First-principles data

B3LYP-D4/C-PCM gives Ti(OOH)(OH)<sub>2</sub>-NHTi(OH)<sub>3</sub>(aq) (before any attack on the bond shown by the dash, its lowest tautomer has a proton moved) a r(Ti–N_leaving) of 2.068 Å.
ωB97X-D3(BJ) predicts that the transition state of the gas-phase ligand exchange Ti(N(CH3)2)3Cp + AlH3 → TiH(N(CH3)2)2Cp + AlH2(N(CH3)2) (on the singlet surface) has a distance between the Ti and N atoms of the bond being broken of 3.40 Å, a bond order (Mayer) of the Ti–N bond undergoing cleavage of 0.06, a distance between the Al and H atoms of the bond being broken of 1.70 Å, a bond order (Mayer) of the Al–H bond undergoing cleavage of 0.39, an incipient Ti–H bond distance of 1.76 Å and a forming-bond Ti-H Mayer BO of 0.57.
PBE0-D3(BJ) gives gaseous Ti(NMe2)2(OiPr)2 a central-atom-to-ligand Ti-N distance of 1.890 Å, a central-atom-to-ligand Ti-O distance of 1.797 Å, an IAO atomic charge at the Ti centre of 1.40 e and an atoms-in-molecules (AIM) charge of the central Ti atom of 2.21 e.
B3LYP-D4/C-PCM gives the third intermediate in the aqueous cleavage of the Ti-N bond of Ti(OOH)(OH)2-NHTi(OH)3 (a cluster model of titanium nitride in peroxide) by HO2⁻ (keeping its O-O bond) (3 further explicit waters, etchant at 1 mol/L, a path on which the metal first binds the new group; at this point: with the bond whole and a new group other than water on the metal) a r(Ti–N_leaving) of 2.170 Å.
B3LYP-D4/C-PCM predicts that the second intermediate in the aqueous cleavage of the Ti-N bond of Ti(OH)3-NH2 (a cluster model of the oxidised surface of a nitride of Ti) by HCl (3 further explicit waters, etchant at 1 mol/L, its parts already together, a path on which the metal first binds the new group; at this point: with the bond whole and a new group other than water on the metal) has a r(Ti–N_leaving) of 2.186 Å, a Ti–Cl distance to the incoming group of 2.457 Å and an angle between the newly formed bond and the leaving-group bond of 86 deg.
ωB97X-D3(BJ) predicts that the gas-phase protolysis TiF4 + (CH3)2NNH2 → Ti(CH3N(CH3)NH)F3 + HF has a distance between the newly bonded Ti and N atoms in the first product of 1.85 Å, a MBO(Ti–N) for the new bond in the first product of 1.27, a Hirshfeld atomic charge of titanium in product 1 of 0.65 e, a length of the newly formed H–F bond in the second product of 0.93 Å and a Mayer bond order between the newly bonded H and F atoms in the second product of 0.97.
ωB97X-D3(BJ) gives gaseous Ti(NMe2)(OH)3 (name: (dimethylamido)trihydroxotitanium) a distance between Ti and N of 1.866 Å, a distance between the central Ti atom and a coordinating O atom of 1.819 Å, a N-Ti-O bond angle (min.) of 108 deg, a widest N–Ti–O angle of 109 deg, a smallest O–Ti–O bond angle of 109 deg and a max. bond angle O-Ti-O of 114 deg.
B3LYP-D4/C-PCM gives the second transition state in the aqueous cleavage of the Ti-N bond of Ti(NH2)3-NHTi(NH2)3 (a cluster model of a nitrogen-rich nitride of Ti) by HF2⁻ (3 further explicit waters, etchant at 1 mol/L, a path on which the metal first binds the new group; at this point: Ti-N breaks) a r(Ti–N_leaving) of 3.327 Å and a magnitude of the unstable-mode frequency of 46 cm^-1.
B3LYP-D4/C-PCM predicts that the intermediate in the aqueous cleavage of the Ti-N bond of Ti(OH)3-NHTi(OH)3 (a cluster model of the oxidised surface of a nitride of Ti) by HF with H3O⁺ (3 further explicit waters, etchant at 1 mol/L, its parts already together, a path on which the metal first binds the new group; at this point: with the bond whole and a new group other than water on the metal) has a r(Ti–N_leaving) of 2.049 Å, a Ti–F distance to the incoming group of 1.839 Å and an angle between the newly formed bond and the leaving-group bond of 89 deg.
B3LYP-D4/C-PCM gives the first transition state in the aqueous cleavage of the Ti-N bond of Ti(OH)3-NHTi(OH)3 (a cluster model of the oxidised surface of a nitride of Ti) by HF (3 further explicit waters, etchant at 1 mol/L, a path on which the metal first binds the new group; at this point: Ti-F forms) a r(Ti–N_leaving) of 2.185 Å, a magnitude of the unstable-mode frequency of 178 cm^-1, a Ti···F distance for the bond being formed of 2.404 Å and an angle between the forming bond and the leaving-group bond of 91 deg.
B3LYP-D4/C-PCM gives the third intermediate in the aqueous cleavage of the Ti-N bond of Ti(OH)3-NH2 (a cluster model of the oxidised surface of a nitride of Ti) by H2O2 (keeping its O-O bond) (3 further explicit waters, etchant at 1 mol/L, a path on which the metal first binds the new group; at this point: with the bond whole and a new group other than water on the metal) a r(Ti–N_leaving) of 2.211 Å.
PBE0-D3(BJ) gives gaseous Ti(NMe2)3(OMe) a central-atom-to-ligand Ti-N distance of 1.893 Å, a central-atom-to-ligand Ti-O distance of 1.806 Å, an IAO atomic charge at the Ti centre of 1.36 e and an atoms-in-molecules (AIM) charge of the central Ti atom of 2.16 e.
ωB97X-D3(BJ) gives the transition state of the gas-phase protolysis Ti(N(CH3)2)4 + N2H4 → Ti(N(CH3)2)3(NH2NH) + HN(CH3)2 (on the singlet surface) a distance between the Ti and N atoms of the bond being broken of 2.18 Å, a bond order (Mayer) of the Ti–N bond undergoing cleavage of 0.52, a distance between the H and N atoms of the bond being broken of 1.19 Å, a bond order (Mayer) of the H–N bond undergoing cleavage of 0.56, an incipient Ti–N bond distance of 2.23 Å and a forming-bond Ti-N Mayer BO of 0.73.
PBE0-D3(BJ) predicts that gaseous Ti(NEt2)(OMe)3 has a central-atom-to-ligand Ti-N distance of 1.881 Å, a shortest center-to-ligand Ti-O distance of 1.790 Å, a maximum Ti-O distance between the central atom and its ligands of 1.800 Å, an IAO atomic charge at the Ti centre of 1.45 e and an atoms-in-molecules (AIM) charge of the central Ti atom of 2.26 e.
B3LYP-D4/C-PCM predicts that the second intermediate in the aqueous cleavage of the Ti-N bond of Ti(OH)3-NHTi(OH)3 (a cluster model of the oxidised surface of a nitride of Ti) by oxalic acid (3 further explicit waters, etchant at 1 mol/L, a path on which the metal first binds the new group; at this point: with the bond whole and a new group other than water on the metal) has a r(Ti–N_leaving) of 2.137 Å.
B3LYP-D4/C-PCM predicts that the first intermediate in the aqueous cleavage of the Ti-N bond of Ti(OH)3-NHTi(OH)3 (a cluster model of the oxidised surface of a nitride of Ti) by oxalic acid (3 further explicit waters, etchant at 1 mol/L, a path on which the metal first binds the new group; at this point: with the bond whole and a new group other than water on the metal) has a r(Ti–N_leaving) of 2.169 Å.
ωB97X-D3(BJ) predicts that the reactant complex of the gas-phase ligand exchange Ti(N(CH3)2)4 + AlCl3 → Ti(N(CH3)2)3Cl + Al(N(CH3)2)Cl2 (2S+1 = 1) has a titanium–nitrogen distance for the bond that the reaction cleaves of 2.13 Å, a MBO(Ti–N) for the bond broken during the reaction of 0.52, an aluminum–chlorine distance for the bond that the reaction cleaves of 2.14 Å, a MBO(Al–Cl) for the bond broken during the reaction of 1.05, a distance between the Ti and Cl atoms that become bonded in the reaction of 3.68 Å and a Ti-Cl Mayer bond order (bond formed by the reaction) of 0.08.
B3LYP-D4/C-PCM predicts that the first transition state in the aqueous cleavage of the Ti-N bond of Ti(OOH)(OH)2-NHTi(OH)3 (a cluster model of titanium nitride in peroxide) by HF (3 further explicit waters, etchant at 1 mol/L, a path on which the metal first binds the new group; at this point: Ti-F forms and H transfer) has a r(Ti–N_leaving) of 2.078 Å, a magnitude of the unstable-mode frequency of 30 cm^-1, a Ti···F distance for the bond being formed of 3.369 Å and an angle between the forming bond and the leaving-group bond of 64 deg.